Simulation summary

Task: estimate the GGA-PBEsol result for the (110) face of Cu4NiRh (#123) (thickness t = 7.3 Å).
Answer: E_surf 2.08 J/m^2

Q: What does PBEsol+DMFT give for CoMn3 (#139)?
A: The highest long-lived on-site d-electron moment in the paramagnetic (PM) phase is 0.800 μ_B, the maximum instantaneous local moment of a d shell is 2.205 μ_B and the quasiparticle mass enhancement is 1.914.

Q: What does PET-OMat-S (machine-learned potential) give for AuY3Zn2 (#164)?
A: The elastic constant C44 is 28.84 GPa, the isotropic Poisson ratio (VRH) is 0.294, the longitudinal sound speed in the polycrystalline material is 3.898 km/s, the aggregate shear-wave velocity V_S is 2.105 km/s and the elastic-constant Debye temperature T_D is 245.8 K.

Task: estimate the GGA-PBEsol result for the (100) face of AlGa4In (#12) (thickness t = 10.2 Å).
Answer: average distance from each atom to its closest neighbor 2.723 Å, film thickness t from the outermost nuclear positions 8.824 Å and shortest interatomic distance d_min 2.563 Å